Calculations on a substitutional mercury impurity at the zinc site (site 2 of 2) in β-zinc diphosphide (sublattice concentration 1/16) with r²SCAN+D3(BJ)+SOC (remark: doubtful: the cell isn't fully relaxed) yield a substitution energy of 0.87 eV.
With WC, we obtain for the (100) surface of Mg8Bi (space group I4/mmm) (14.6 Å film) (remark: doubtful: it includes the strain energy of another functional's geometry) a surface energy of 0.83 J/m2.
With r²SCAN+rVV10, we obtain for a substitutional tantalum impurity at the molybdenum site (site 3 of 3) in Mo₃Rh₅ (space group No. 38) (sublattice concentration 1/12) a substitution energy of -0.87 eV.
Calculations on Sn₃Ge₄Se₂Te₅ (space group No. 8) with r2SCAN yield a lattice constant a of 7.865 Å, a lattice constant b of 4.243 Å and a lattice constant c of 24.52 Å.
Calculations on Cr substituting for Nb in TaNbMo6 (space group P4/mmm) (1 in 4) with HSEsol yield a density of states within about 0.4 eV of the Fermi level of 0.397 states/eV per atom.
With vdW-DF3-opt1, we obtain for Ti₄SiC₂As (space group No. 187) (remark: doubtful: it includes the strain energy of another functional's geometry) an energy of formation of -0.93 eV/atom.
With MS1, we obtain for Ta2Mo3Fe (space group R-3m) (remark: doubtful: it includes the strain energy of another functional's geometry) an energy of formation of 0.06 eV/atom.
Calculations on neutral indium on the barium site in Ba₂Ag₄InSn₃ (space group No. 115) (30-atom host supercell) with HSEsol yield a density of states within about 0.4 eV of the Fermi level of 0.428 states/eV per atom.
With PET-MAD-S 1.6 (machine-learned potential), we obtain for Ag substituting for Ti (site 1 of 2) in D024 TiPt3 (space group P63/mmc) (1 in 8) a substitution energy of 3.66 eV.
With HSE06, we obtain for ordered Cd₀.₅Zn₀.₅S₀.₅Se₀.₅ (space group No. 6) a lattice constant a of 7.067 Å, a lattice constant b of 4.081 Å and a lattice constant c of 13.47 Å.
Calculations on Hf₂PdAg₃ (space group No. 99) with MACE-MPA-0 (machine-learned potential) yield a volume of 18.3 Å³/atom.
Calculations on a (010) slab of Ca₃Mg₂In₃ (space group No. 71) (4.9 Å slab) with HSE12s (remark: doubtful) yield a density of states within about 0.2 eV of the Fermi level of 0.344 states/eV per atom.
Calculations on Ir3RuO8 (space group Immm) with r²SCAN+rVV10 yield an energy of formation of -1.05 eV/atom.
Calculations on a substitutional aluminum impurity at the gallium site in BaPd₃Ga₄ (space group No. 123) (sublattice concentration 1/16) with PET-OMat-S (machine-learned potential) yield a substitution energy of -0.18 eV.
With r2SCAN, we obtain for ScBiS₂ (space group No. 15) a shortest distance between two atoms of 2.554 Å.
With HSE06, we obtain for the neutral fluorine interstitial in CuInAl₄O₈ (space group No. 216) (vs. pure elements, 28 atoms/cell) (remark: doubtful: it includes the strain energy of another functional's geometry) a defect formation energy of -0.43 eV.
Calculations on the (010) surface of CdHgZnSe3 (space group Cm) (6.3 Å film) with SCAN+rVV10 (remark: doubtful: it includes the strain energy of another functional's geometry) yield a surface energy of 0.41 J/m2.
With PBEsol, we obtain for a neutral lithium vacancy in RbLi₂YCl₆ (space group No. 148) (40-atom host supercell) a mean outward shift of the defect site's first shell of neighbours of 0.179 Å and a largest shift of a host atom of 0.292 Å.
Calculations on Hf₂Co₂In (space group No. 127) with PBEsol yield a density of states within about 0.2 eV of the Fermi level of 0.855 states/eV per atom, a shear modulus (Hill average) of 64.12 GPa, a Young's modulus (Hill average) of 169.2 GPa, an elastic constant C11 of 227.3 GPa, an elastic constant C12 of 114.0 GPa and an elastic constant C13 of 126.8 GPa.
Calculations on neutral indium on the gallium site in InGaBP₃ (space group No. 44) (vs. pure elements, 30 atoms/cell) with HSE06 (remark: doubtful: it includes the strain energy of another functional's geometry) yield a defect formation energy of 0.90 eV.
With HSE12, we obtain for Na4AgI5 (space group R-3m) a calculated smallest direct gap of 4.058 eV and a hole mass (harmonic mean over directions) of 1.095 m_e.
With r²SCAN+SOC, we obtain for a substitutional titanium impurity at the zirconium site (8-fold site) in Zr₃GeO₈ (space group No. 121) (sublattice concentration 1/12) a substitution energy of 2.46 eV.
With PBEsol, we obtain for ordered Sn₄BiAs₀.₅P₁.₅ (space group No. 6) an energy of formation of -0.02 eV/atom.
Calculations on Ba2ScBiO6 (space group Fm-3m) with HSE06 yield a calculated widest gap near the Fermi level of 3.659 eV and a calculated gap between filled and empty levels of 3.659 eV.
Calculations on HfMoSb (space group No. 139) with PET-OMat-S (machine-learned potential) yield an elastic constant C44 of 21.76 GPa and a Poisson's ratio (Hill average) of 0.327.
With PBEsol, we obtain for a (112̄0) slab of TlCrVI₆ (space group No. 149) (3.5 Å slab) a largest spin moment on one atom of 3.619 μB.
Calculations on a (110) slab of V₄MoIr₅ (space group No. 123) (5.8 Å slab) with LDA yield a work function of 4.66 eV.
Calculations on a neutral yttrium vacancy (next to 12 Ni and 4 Y) in Y₃HfNi₈ (space group No. 160) (36-atom host supercell) with r²SCAN+rVV10 yield a density of states within about 0.4 eV of the Fermi level of 0.742 states/eV per atom.
Calculations on a 2D slab of ordered Hf₀.₇₅Zr₀.₂₅Se₀.₂₅Te₁.₇₅ with r²SCAN+rVV10 yield an electron affinity of 4.85 eV.
Calculations on NbFe₄Pd (space group No. 216) with HISS (remark: doubtful: the run may have ended in a false, metastable or unconverged electronic or spin state) yield a density of states within about 0.4 eV of the Fermi level of 0.482 states/eV per atom, a spin polarisation near the Fermi level of -28.11 % and a largest spin moment on one atom of 2.993 μB.
Calculations on a neutral sodium vacancy in Fr₂NaAsBr₆ (space group No. 225) (40-atom host supercell) with HSE06 (remark: doubtful: the run may have ended in a false, metastable or unconverged electronic or spin state) yield a calculated widest gap near the Fermi level of 2.859 eV.
With LDA, we obtain for a neutral nitrogen vacancy (site 3 of 8) in Zn₃Al₂Sn₃N₈ (space group No. 6) (32-atom host supercell) a density of states within about 0.4 eV of the Fermi level of 0.140 states/eV per atom.